Computed values

aluminum nitride, v_Al-O_N, in the q = -2 charge state
functional: DFT (r2SCAN)
remark: such values missed their lab check
average change in nitrogen 1s binding energy from its perfect-crystal value for 2 atoms 2.7 Å from the defect center (initial-state approximation): -2.53 eV
defect-induced change in the 1s binding energy of one nitrogen atom 2.8 Å from the center of the defect (initial-state model, relative to the perfect crystal): -2.24 eV
defect-induced change in the 1s binding energy of one nitrogen atom 3.2 Å from the center of the defect (initial-state model, relative to the perfect crystal): -0.63 eV
average change in nitrogen 1s binding energy from its perfect-crystal value for 2 atoms 3.5 Å from the defect center (initial-state approximation): -0.61 eV
average change in nitrogen 1s binding energy from its perfect-crystal value for 2 atoms 3.8 Å from the defect center (initial-state approximation): -0.65 eV

CH3C* → CH2C* + H* on the Si-terminated tetragonal WSi2(112) surface
functional: harmonic transition-state theory on r2SCAN+rVV10//rev-vdW-DF2
remark: the same calculation in rev-vdW-DF2 missed its lab check on barriers; the surface itself rearranges
log10 of the reverse rate constant in s⁻¹ at 300 °C, per site at unit coverages: 2.7

HOCO2 + H channel of gas-phase CO(OH)2 dissociation, parent molecule: carbonic acid
functional: B2GP-PLYP-D3(BJ)//ωB97X-D3(BJ)
remark: not checked against measurements
D_0: 4.72 eV

corundum (alumina), point defect Pd_Al, in the q = +1 charge state
functional: hybrid DFT (HSE06)
on-site force constant of Pd along the softest direction: 46.7 eV/Å²
on-site force constant of Pd along the intermediate principal axis: 49.6 eV/Å²
largest eigenvalue of the on-site force-constant matrix of Pd: 49.6 eV/Å²

gaseous Zr(vinyl)Cl3, name: trichloro(vinyl)zirconium
functional: ωB97M-V//ωB97X-D3(BJ)
energy change of the cation on relaxation from the neutral geometry: -1.11 eV
energy of the optimised anion relative to the vertically formed anion: -0.61 eV

Ru(0001), with a quarter layer of O in hcp hollows (2×2), surface Ru atom (bonded to O and 9 Ru, and to C of the adsorbate; 1.1 Å below the adsorbate-free surface's top heavy atom; one of 2 alike) beside reacted AlHMe2 (split into CH4Al (on O and Ru) and CH3 (on Ru)), coverage 0.99 per nm²
functional: RPBE ΔSCF on r2SCAN+rVV10 geometries
remark: its lab check passed, but had no case like this; other products may be lower
Ru 3d5/2 XPS peak position on a Fermi-referenced binding-energy scale calibrated with one measured line: 280.12 eV
binding energy offset of the ruthenium 3d5/2 photoemission peak from the substrate's own peak: 0.13 eV

monoclinic hafnium oxide, point defect Mo_Hf, charge -1, spin 3/2, about C1 symmetry, nucleus: O with 2 Hf at 2.02 to 2.10 Å and 1 Mo at 2.11 Å, 2.11 Å from the atom with the most spin
functional: r2SCAN on HSE06 geometries
¹⁷O nuclear quadrupole coupling e²Qq/h: -1.94 MHz
∫(ρ↑ − ρ↓) dV over the atom's Voronoi cell: 0.073 electrons

CuAl2 (space group I4/mcm), free-standing 0.8 nm diameter [110] nanowire, 30 atoms per repeat, as Al20Cu10
functional: PBEsol on rescaled r2SCAN geometries
remark: this method missed its lab check on elements' work functions
Φ: 4.21 eV

SiCl2 adsorbed on bare TiN(100), coverage 0.86 per nm², intact
functional: r2SCAN+rVV10
remark: this method missed its lab check
adsorption energy E_ads (negative = exothermic): -2.63 eV

monoclinic zirconia, v_O-C_O, charge -1, spin 1/2, on the O site with 4 Zr at a mean 2.21 Å and the O site with 3 Zr at a mean 2.09 Å, about C1 symmetry, nucleus: Zr with 5 O at 2.07 to 2.32 Å and 1 C at 2.10 Å, 3.47 Å from the atom with the most spin
functional: DD-PBE0 on HSE06 geometries
remark: hardly checked against measurements for such a metal; much of the isotropic part may be the PAW potential's error; the isotropic part is numerically unsure by about 3 MHz; the orbital term is left out, and may be large; the isotropic part lacks core polarization
isotropic ⁹¹Zr HFCC: -0.85 MHz

aqueous equilibrium [Hf(H2O)8]⁴⁺ ⇌ [Hf(OH)(H2O)7]³⁺ + H⁺
functional: ωB97M-V/SMD//B3LYP-D4 with 12 explicit outer waters plus a DLPNO-CCSD(T) correction found without them
remark: the same calculation in ωB97M-V/SMD missed its lab check; the method's mean absolute error on like measurements is 1.9 log units
acid dissociation exponent at 25 °C: 0.1

diamond cubic Si (space group Fd-3m), Zn on Si's site next to interstitial F, charge +1, spin 1, about Cs symmetry, nucleus: Si with 4 Si at 2.34 to 2.36 Å, 3.68 Å from the atom with the most spin
functional: hybrid DFT (HSE06)
remark: the ground state is unsure; not fully relaxed; sensitive to the k-mesh; the isotropic part lacks core polarization
isotropic ²⁹Si hyperfine parameter A_iso: -8.03 MHz
A_dip(²⁹Si) (A∥ = A_iso + 2A_dip): -3.03 MHz

a-SiO2 (4.1 OH/nm²), reaction [C2F3O2]* + HfCl4 → Cl* + [C2F3O2]HfCl3 at a full inhibitor layer of CF3COOH (bound by CF3COOH + OH* → C2O2F3* + H2O; 3.4 per nm²), less one molecule per cell,, cell footprint 1.45 nm²
functional: optB88-vdW//r2SCAN+rVV10
remark: not checked against measurements; one patch of a glass that a learned potential made; the slab has a lower form
transition-state energy relative to the separated reactants: 0.28 eV
barrier height measured from the adsorbed state: 1.18 eV
ΔEr for forming the adsorbed products from the non-interacting reactants: -0.43 eV
reaction energy including product desorption, relative to the separated reactants: 0.37 eV

the aqueous cleavage of the Ga-O bond of Ga(OH)2(H2O)-OSn(OH)3 (a cluster model of an oxide of In, Ga, Zn or Sn, such as IGZO or ITO) by OH⁻, 3 further explicit waters, etchant at 1 mol/L, hydrolysis
functional: PBE0-D3(BJ)/SMD//B3LYP-D4
remark: this method missed its lab check; the change with temperature is unreliable; the metal has fewer neighbors than in many solids, so may react far more easily than its film; the metal may hold too few waters; ωB97M-V's barriers on metals are below measured ones; forms with a further bridge, which can be much lower, were left out
log10(k_Eyring/s⁻¹) per bond at 80 °C with 1 mol/L etchant: 9.0

the aqueous cleavage of the Ge-O bond of Ge(OH)F2-OGe(OH)3 (a cluster model of GeO2) by H3PO4, 3 further explicit waters, etchant at 1 mol/L, associative path
functional: ωB97M-V/C-PCM//B3LYP-D4
remark: this method missed its lab check
free energy of the pre-reaction complex with respect to the isolated reactants at 25 °C: 10.5 kJ mol⁻¹
ΔG of TS1 for Ge-O bond formation at 25 °C with respect to the separate reactants: 7.9 kJ mol⁻¹
ΔG of the first intermediate (adduct) vs. separated reactants at 25 °C: -13.2 kJ mol⁻¹
Gibbs free energy of TS2 (Ge–O bond formation) relative to the separated reactants at 25 °C: -5.1 kJ mol⁻¹
free energy of intermediate 2 (an adduct) with respect to the isolated reactants at 25 °C: -10.4 kJ mol⁻¹
relative Gibbs energy of the third transition state (hydrogen transfer, 25 °C, separated reactants = 0): 4.5 kJ mol⁻¹

InN (space group P63mc), O on N's site at the inversion domain boundary of the type IDB* on (10-10), charge +1
functional: HSE06 on r2SCAN geometries
remark: not checked against measurements
E_seg at the site nearest the fault plane, negative for binding: -0.165 eV

the aqueous cleavage of the Si-O bond of Si(OH)3-OAl(OH)3⁻ (a cluster model of a silicate of Al) by HF, 3 further explicit waters, etchant at 1 mol/L, associative path
functional: ωB97M-V/SMD//B3LYP-D4
remark: this method missed its lab check; the change with temperature is unreliable; the metal has fewer neighbors than in many solids, so may react far more easily than its film; the metal may hold too few waters; forms with a further bridge, which can be much lower, were left out
Gibbs free energy barrier at 80 °C (largest rise from the reactants or any preceding minimum): 73.1 kJ mol⁻¹
log10(k_Eyring/s⁻¹) per bond at 80 °C with 1 mol/L etchant: 2.1

W5Si3 (space group I4/mcm)
functional: rev-vdW-DF2
minimum Si-Si distance: 2.481 angstrom
minimum Si-W distance: 2.535 angstrom
minimum W-W distance: 2.481 angstrom

a free-standing (100) film of 5 cation layers cut from rutile (P42/mnm) TiO2, bare
functional: r2SCAN+rVV10
remark: the same calculation in HSE06 missed its lab check; the k-mesh can miss a band edge
ionization energy from the bulk VBM averaged over both surfaces: 7.71 eV

bare, unpassivated (100) MgO, Cl atom (bonded to Al, and to Mg of the surface) of intact adsorbed AlMe2Cl, areal coverage of 0.71 per square nanometer
functional: HSE06 ΔSCF on r2SCAN+rVV10 geometries
remark: its lab check passed, but had no case like this
Cl 2p3/2 core-electron binding energy (CEBE) from the adsorbate-free substrate's vacuum level on a scale anchored to one measured line: 203.27 eV

the aqueous cleavage of the Si-N bond of Si(NH2)2F-NHSiH3 (a cluster model of silicon nitride) by H3PO4, 1 further explicit water, etchant at 1 mol/L, associative path
functional: B3LYP-D4/C-PCM
remark: this method missed its lab check; probably overstates the barrier, as another protonated group would leave first; ωB97M-V's Si-N barriers are far below those from measured etch rates
free energy difference at 25 °C between the two points that fix the ωB97M-V barrier (upper minus lower): 25.7 kJ mol⁻¹

Ni2Si (space group Pnma), Ni vacancy, the 4c Ni site whose nearest neighbor is Si at 2.32 Å
functional: LAK + defect scattering theory
remark: not checked against measurements
isotropic average of the dilute-limit defect resistivity per at.%: 10.8 μΩ cm per at.%

InGaZnO4 (amorphous, quench rate = 3 K/ps), O atom (bonded to 2 In and 1 Ga; 3.82 Å from the defect) at an O vacancy (charge +2; the missing O was bonded to 1 Ga and 2 Zn; nearest metals Ga at 2.0 Å, Zn at 2.1 Å, Zn at 2.7 Å, Ga at 3.1 Å and Ga at 3.1 Å)
functional: DFT (r2SCAN)
remark: not checked against measurements; a learned potential made the glass; the structure isn't a minimum in HSE06; includes a lasting rearrangement of the glass; without the cell's charged background, about 0.2 eV higher per unit of positive charge; with the core hole its sign may differ
initial-state O 1s core-level binding energy shift relative to the O average in the defect-free film: -0.28 eV
change in the atom's initial-state O 1s binding energy on introducing the defect: 0.10 eV

Sn substituting for Al at the Σ3 (112)[1-10] symmetric tilt grain boundary in CsCl-type NiAl, one solute atom per 0.80 nm²
functional: DFT (r2SCAN)
remark: not checked against measurements
E_seg at the most stable segregation site, relative to a substitutional site in bulk NiAl (negative if bound): -0.32 eV